compound  space group  case  functional  remark  QTAIM atomic charge of Zr in the ground state [e]  Zr Bader charge variation ΔQ with respect to the perfect lattice [e]
monoclinic ZrO2  #14  Ta–vacancy complex (Ta_Zr–V_O), charge +1, on the O site with 4 Zr at 2.15 to 2.27 Å, atom: Zr with 6 O at 2.05 to 2.25 Å, 2.2 Å from the defect  r2SCAN  the vacancy's electrons may be shared out unevenly  2.28  -0.38